Calculated properties

PdKRbCl4 (space group Pmmm, orthorhombic) / r2SCAN+rVV10 shifted to the HSE06 gap / refractive index at 589 nm (along a) 1.60 / refractive index at 589 nm (along b) 1.83 / refractive index at 589 nm (along c) 1.81
Cu2CaSr (space group R3m, rhombohedral) / r2SCAN+rVV10 / shear modulus 12.8 GPa / Young's modulus 33.5 GPa / Poisson ratio 0.31 / density 3.74 g/cm³ / hydrostatic bulk modulus 27.7 GPa / universal anisotropy index 1.2
Ga2In2Ag7 (space group C2/m, monoclinic) / r²SCAN / interband ε2 (3 eV) 9.5 / interband ε2 (5 eV) 3.1
Na2Li2TiS4 (space group I-42m) / r²SCAN / mean electron effective mass 2.80 electron masses
PdNiSc3 (space group P21/m, monoclinic) / r²SCAN / wavelength (dip in reflectance) 450 nm / reflectance (dip in reflectance) 39 %
Sc2CI2 (space group P-3m1, trigonal) / r2SCAN+rVV10 / volume 23.1 Å³ per atom
ReZnSr2O6 (space group P21/c, monoclinic) / r²SCAN / mean Bader charge (Sr) 1.64 e / mean Bader charge (Zn) 1.41 e / mean Bader charge (Re) 2.81 e / mean Bader charge (O) -1.25 e
Sr3Fe2Ge3O12 (space group Ia-3d) / r2SCAN+U / nearest neighbours (Ge–O) 1.77 Å / nearest neighbours (Fe–O) 2.05 Å / nearest neighbours (Sr–O) 2.49 Å